When an O atom (bonded to 3 In; 3.38 Å from the defect) at an O vacancy holding one H (charge +1; as H on metal; the missing O was bonded to 2 In and 1 Ga; nearest metals Ga at 1.8 Å, In at 2.3 Å, In at 2.4 Å, Ga at 3.3 Å and Zn at 3.4 Å) in amorphous InGaZnO4 of low density (4.75 g/cm³) is calculated with DFT (r2SCAN) (remark: not checked against measurements; a learned potential made the glass; without the cell's charged background, about 0.2 eV higher per unit of positive charge; with the core hole its sign may differ), the initial-state oxygen 1s core-electron binding energy minus its mean value in the film without defects is 0.75 eV and the O 1s BE shift (initial state only, same atom, defective minus pristine) is 0.21 eV.